DFT results

According to r2SCAN with HSE06 band edges, largely disordered AlPt deposited on a-Al₂O₃ (remark: a learned potential made the glass; doubtful) has a φ_Bp of 4.274 eV.
According to r2SCAN+rVV10 with HSE06 band edges, SrCN₂ (011̄2) (R3̄m) on a PbTiO₃ (100) (P4mm) substrate has a valence band offset ΔE_v (positive if lower in PbTiO₃) of 0.12 eV and a conduction band offset ΔE_c (positive if lower in PbTiO₃) of 1.67 eV.